First-principles data

Compound & Symmetry & System & Functional & Remark & Result \\
\hline
Ti$_{3}$HfC$_{2}$N$_{2}$ & P4mm, #99 & (1 1 0)-oriented surface, t$_{film}$ = 6.5 Å & HSE06 & - & work function 3.17 eV \\
InAgBa$_{4}$ & P4/mmm, #123 & - & PBEsol & - & density of states within about 0.2 eV of the Fermi level 1.128 states/eV per atom; shear modulus (Hill average) 9.47 GPa; Young's modulus (Hill average) 23.68 GPa; elastic constant C11 31.48 GPa; elastic constant C12 8.65 GPa; elastic constant C13 10.81 GPa \\
YPt2Ga & P63/mmc & (10-10) surface, 11.3 Å film & PBEsol & - & work function 3.76 eV \\
6H-FeBaO$_{3}$ & P6$_{3}$/mmc, #194 & Ca$_{\mathrm{Ba}}$ defect (site 2 of 2), 1 out of 6 & PBEsol & - & density of states within about 0.4 eV of the Fermi level 0.266 states/eV per atom; spin polarisation near the Fermi level -50.98 %; net spin moment of the cell 19.99 μB; largest spin moment on one atom 3.393 μB \\
SmCuSi & P63/mmc & - & r2SCAN & - & density of states within about 0.2 eV of the Fermi level 1.170 states/eV per atom; spin polarisation near the Fermi level 76.48 %; largest spin moment on one atom 5.476 μB \\
Pt$_{3}$HfSe$_{6}$Te$_{2}$ & P3m1, #156 & P$_{\mathrm{Se}}$ defect (site 2 of 6), 1 out of 18 & r2SCAN+D3(BJ) & - & substitution energy 0.83 eV \\
PtTi$_{2}$ & - & slab model of the (100) surface, thickness of about 8 Å, with substitution of the outermost Pt by Cu & r2SCAN & - & density of states within about 0.2 eV of the Fermi level 1.168 states/eV per atom \\
Al$_{4}$Ga$_{3}$P$_{6}$As & R3m, #160 & V$_{\mathrm{Al}}^{0}$ defect (site 4 of 4), 42-site supercell & HSE06 & - & calculated widest gap near the Fermi level 0.934 eV; calculated gap between filled and empty levels 0.000 eV; net spin moment of the cell 3 μB; largest spin moment on one atom 0.405 μB \\
M-type TaLuO$_{4}$ & C2/c, #15 & Hf$_{\mathrm{Lu}}$ defect, 1 out of 4 & r2SCAN+D3(BJ) & - & substitution energy 2.09 eV \\
RhLaGe & I4$_{1}$md, #109 & (1 1 0)-oriented surface, t$_{film}$ = 6.1 Å & BEEF-vdW & - & work function 2.73 eV \\
AgBS2 & P21 & (100) surface, 13.0 Å film & HISS & - & ionization energy 6.76 eV \\
MoCo5 & P-62m & (10-10) surface, 11.3 Å film & PBEsol & - & surface energy 3.27 J/m2 \\
SnAg$_{3}$ & Imm2, #44 & (1 0 0)-oriented surface, t$_{film}$ = 6.3 Å & PBEsol & - & work function 3.99 eV \\
Ni2SiO4 & Fd-3m & S substituting for O, 1 in 16 & PBEsol & - & net spin moment of the cell 15.95 μB; largest spin moment on one atom 1.583 μB \\
Ir$_{2}$CaO$_{6}$ & P$\bar{3}$1m, #162 & (10$\bar{1}$1)-oriented surface, t$_{film}$ = 9.9 Å & r2SCAN+D3(BJ)-ATM & doubtful & electron affinity 5.28 eV \\
TiNiSi-type PtTiGe & - & (0 1 0)-oriented surface, t$_{film}$ = 3.9 Å & r2SCAN & - & surface energy 1.76 J/m2 \\